Calculated properties

r2SCAN gives the (010) Cu3In2ScO6 surface (C2/m) (4.9 Å film) an electron affinity (EA) of 3.6 eV. PW91 gives an ultrathin sheet of TiSSe (R3m) (1 layer) an electron affinity (EA) of 5.7 eV. rev-vdW-DF2 gives a sheet of PbBrI (P3m1) (2 layers) (remark: doubtful) an electron affinity (EA) of 4.0 eV. LDA gives an ultrathin sheet of Sn2SbS2I3 (Cmc21) (1 layer) an electron affinity (EA) of 4.4 eV. Experimentally, BN (cubic, F-43m) has an electron affinity of -0.3 eV. PBE gives the (110) BN surface (F-43m) (5.1 Å film) an electron affinity (EA) of 3.9 eV. PBE+D3 gives an ultrathin sheet of Sn3S2TeSe3 (remark: doubtful) an electron affinity (EA) of 5.4 eV. LDA predicts that the (10-10) surface of hexagonal Na3Bi (P63/mmc) (4.7 Å film) has an electron affinity (EA) of 2.7 eV. PBEsol predicts that the (11-20) ordered In0.5Ga0.5P0.5As0.5 surface (R3m) (4.1 Å film) has an electron affinity (EA) of 3.5 eV. r²SCAN+D4 gives the (111) fluorite CaF2 surface (12.6 Å film) an electron affinity (EA) of 0.9 eV. WC predicts that the (100) Al2GaP3 surface (Imm2) (7.7 Å film) has an electron affinity (EA) of 4.4 eV. PBEsol gives the (110) ferroelectric NaNO2 surface (5.9 Å film) an electron affinity (EA) of 3.0 eV. PBE predicts that the (11-20) ordered KCl0.5Br0.5 surface (R-3m) (9.2 Å film) has an electron affinity (EA) of 1.7 eV. optB86b-vdW gives the (11-20) KO3Cl phase II surface (R3m) (17.1 Å film) an electron affinity (EA) of 1.5 eV. PBE predicts that the (001) surface of ScLuO3 (C2/m) (17.6 Å film) has an electron affinity (EA) of 2.3 eV. When NaI (Fm-3m) is measured, the electron affinity is 1.5 eV. PBEsol predicts that the (110) NaI surface (Fm-3m) (6.8 Å film) has an electron affinity (EA) of 2.4 eV. In the lab, the (110) surface of GaAs (F-43m) shows an electron affinity of 4.07 eV (single crystal, (110) face, photoelectric threshold minus gap). PBE gives the (110) surface of zinc-blende GaAs (F-43m) (8.1 Å film) an electron affinity (EA) of 3.9 eV.